Calculated properties

- β-phase Si3N4 (0001) surface with areal densities of 6.0 NH2/nm² and 6.0 NH/nm², band of the N-H stretch of hydrogen-bonded NH bonded to two Si (the lower in wavenumber of 2 such; one mode per cell) at the reacting site before the step N-H* + N-Hf(NH2)3* → (N)2Hf(NH2)2* + NH3 (earlier: HfCl4 binds at N-H and loses Cl as HCl, then NH3 replaces the grafted group's Cl with NH2, releasing HCl (three times)), 1.5 nm² cell: r²SCAN+rVV10 (remark: such values missed their lab check in r2SCAN+rVV10; rough for a hydrogen-bonded group) band position with Morse anharmonic correction 2898 cm-1
- α-cristobalite SiO2(101) with 4.9 single silanols per nm², band of the O-H stretch of weakly hydrogen-bonded OH bonded to Si (the lower in wavenumber of 2 such; one mode per cell) at the reacting site after the step O-H* + HfCp2Me2 → O-Hf(C5H5)2Me* + CH4, 1.6 nm² cell: r²SCAN+rVV10 (remark: such values missed their lab check in r2SCAN+rVV10; the product may have lower forms; rough for a hydrogen-bonded group) band position with Morse anharmonic correction 3418 cm-1
- AlN(10-10) with OH and H coadsorbed one per site on all first-layer Al and N atoms respectively, band of the O-H stretch of hydrogen-bonded OH bonded to Al and Hf (one mode per cell) at the reacting site after the step O-H* + Hf(NMe2)4 → O-Hf(NMe2)3* + HNMe2, 0.9 nm² cell: r²SCAN+rVV10 (remark: noisy force constants; the product may have lower forms; rough for a hydrogen-bonded group) band position with Morse anharmonic correction 3309 cm-1
- hydroxylated (-111)-oriented monoclinic HfO2 surface with 2.3 × 10¹⁴ terminal and 2.3 × 10¹⁴ bridging OH per cm², band of the O-H stretch of hydrogen-bonded OH bonded to two Hf (the lower in wavenumber of 2 such; one mode per cell) at the reacting site after the step O-H* + O-Hf(OH)3* → (O)2Hf(OH)2* + H2O (earlier: HfCl4 binds at O-H and loses Cl as HCl, then H2O replaces the grafted group's Cl with OH, releasing HCl (three times)), 1.3 nm² cell: r²SCAN+rVV10 (remark: such values missed their lab check in r2SCAN+rVV10; the product may have lower forms; rough for a hydrogen-bonded group) band position with Morse anharmonic correction 2822 cm-1